Simulation summary

- the aqueous cleavage of the Si-O bond of Si(OH)F2-OSiH3 (a cluster model of SiO2) by NH2OH (by its O), 3 further explicit waters, etchant at 1 mol/L, an alternative to the lowest path found, associative path: DLPNO-CCSD(T)/CBS//B3LYP-D4 plus ωB97M-V/SMD solvation (remark: this method missed its lab check) ΔG‡ at 25 °C (maximum rise in G from the reactants or any prior minimum) 74.0 kJ/mol
- Si-C cleavage by HF(aq) in Si(OH)3-CH2SiH3 (cluster model for SiC or SiCO), 4 added explicit waters, c(etchant) = 1 mol/L, associative path instead of the lowest path located: ωB97M-V/SMD//B3LYP-D4 (remark: this method missed its lab check) ΔG‡ at 25 °C (maximum rise in G from the reactants or any prior minimum) 166.7 kJ/mol
- aqueous-phase reaction of H2F3⁻ with Si(SiH3)F2-SiH3 (Si cluster model) that breaks the Si-Si bond, 3 added explicit waters, c(etchant) = 1 mol/L, associative path instead of the lowest path located: r²SCAN-D4/SMD//B3LYP-D4 (remark: this method missed its lab check; rough, as a constrained structure stands in for a saddle) ΔG‡ at 25 °C (maximum rise in G from the reactants or any prior minimum) 65.2 kJ/mol
- aqueous cleavage of the Ge-Ge bond of GeH2(GeH3)-GeH3 (a cluster model of germanium) by water (helped by F⁻), with 3 extra water molecules treated explicitly, 1 mol L⁻¹ etchant, direct pathway involving no adduct: r²SCAN-D4/SMD//B3LYP-D4 (remark: this method missed its lab check; ωB97M-V's barriers for Ge and SiGe are far above those from measured etch rates) ΔG‡ at 25 °C (maximum rise in G from the reactants or any prior minimum) 146.6 kJ/mol, log10 of the Eyring rate constant per bond (s⁻¹) at 25 °C and 1 M etchant -12.9
- Ge-Si bond-breaking step in wet etching of SiGe (modeled by the Ge(GeH3)(SiH3)(OH)-SiH3 cluster) by liquid water, pure water, 3 explicit water molecules added, direct adduct-free alternative to the lowest pathway identified: PBE0-D3(BJ)/SMD//B3LYP-D4 (remark: this method missed its lab check; rough, as a constrained structure stands in for a saddle; ωB97M-V's barriers for Ge and SiGe are far above those from measured etch rates) ΔG‡ at 25 °C (maximum rise in G from the reactants or any prior minimum) 167.1 kJ/mol
- Si–O bond cleavage in Si(OSiH3)2F-OSiH3 (a cluster model of SiO2) by HF in aqueous solution, 3 additional explicit water molecules, 1 M etchant, associative mechanism: ωB97M-V/SMD//B3LYP-D4 (remark: this method missed its lab check) ΔG‡ at 25 °C (maximum rise in G from the reactants or any prior minimum) 42.1 kJ/mol, log10 of the Eyring rate constant per bond (s⁻¹) at 25 °C and 1 M etchant 5.4, dilute-limit log k at 25 °C (k = second-order Eyring rate constant per bond in M⁻¹ s⁻¹) 5.4
- Ge-Si bond-breaking step in wet etching of SiGe (modeled by the GeHF2-SiH3 cluster) by liquid water, +3 explicit H2O, pure H2O, associative: PBE0-D3(BJ)/SMD//B3LYP-D4 (remark: this method missed its lab check; ωB97M-V's barriers for Ge and SiGe are far above those from measured etch rates) ΔG‡ at 25 °C (maximum rise in G from the reactants or any prior minimum) 157.6 kJ/mol, log10 of the Eyring rate constant per bond (s⁻¹) in pure water at 25 °C -14.8
- Si–C bond cleavage in the SiC or SiCO cluster model SiF3-CH(SiH3)2 by F⁻ in aqueous solution, 3 additional explicit water molecules, 1 M etchant, associative mechanism: PBE0-D3(BJ)/SMD//B3LYP-D4 (remark: this method missed its lab check) Gibbs free energy of activation ΔG‡ at 25 °C for the greatest climb from the reactants or any previously reached minimum (whether or not on the path) 110.4 kJ/mol, log10 of the Eyring rate constant per bond (s⁻¹) at 25 °C and 1 M etchant -6.5
- aqueous cleavage of the Zn-O bond of Zn(OH)(H2O)2-OSn(OH)3 (a cluster model of an oxide of In, Ga, Zn or Sn, such as IGZO or ITO) by water, model with 3 extra explicit waters, bond hydrolysis in pure water: LC-ωPBE-D3(BJ)/SMD//B3LYP-D4 (remark: this method missed its lab check; the metal has fewer neighbors than in many solids, so may react far more easily than its film; the metal may hold too few waters; ωB97M-V's barriers on metals are below measured ones; forms with a further bridge, which can be much lower, were left out) ΔG‡ at 25 °C (maximum rise in G from the reactants or any prior minimum) 28.6 kJ/mol, log10 of the Eyring rate constant per bond (s⁻¹) in pure water at 25 °C 7.8
- Si–Br bond scission by HF2⁻(aq) in the SiH(SiH3)2–Br cluster representing a halogen-etched Si surface, 3 additional explicit water molecules, 1 M etchant, associative mechanism: LC-ωPBE-D3(BJ)/SMD//B3LYP-D4 (remark: this method missed its lab check) ΔG‡ at 25 °C (maximum rise in G from the reactants or any prior minimum) 66.9 kJ/mol, log10 of the Eyring rate constant per bond (s⁻¹) at 25 °C and 1 M etchant 1.1
- the aqueous cleavage of the Sn-O bond of Sn(OH)3-OIn(OH)2(H2O) (a cluster model of an oxide of In, Ga, Zn or Sn, such as IGZO or ITO) by HF, 3 further explicit waters, etchant at 1 mol/L, a path on which the metal first binds the new group: PBE0-D3(BJ)/SMD//B3LYP-D4 (remark: this method missed its lab check; the metal has fewer neighbors than in many solids, so may react far more easily than its film; the metal may hold too few waters; ωB97M-V's barriers on metals are below measured ones; forms with a further bridge, which can be much lower, were left out) ΔG‡ at 25 °C (maximum rise in G from the reactants or any prior minimum) 48.8 kJ/mol, log10 of the Eyring rate constant per bond (s⁻¹) at 25 °C and 1 M etchant 4.2
- aqueous-phase Si–O cleavage of the borosilicate glass model SiF3–OB(OH)2 by the HF/H3O⁺ combination, reactants plus 3 explicit H2O, preformed etchant complex conc. 1 M, associative mechanism: LC-ωPBE-D3(BJ)/SMD//B3LYP-D4 (remark: this method missed its lab check) ΔG‡ at 25 °C (maximum rise in G from the reactants or any prior minimum) 52.7 kJ/mol, log₁₀(k_TST/s⁻¹) per bond (25 °C, [preassociated etchant] = 1 M) 3.6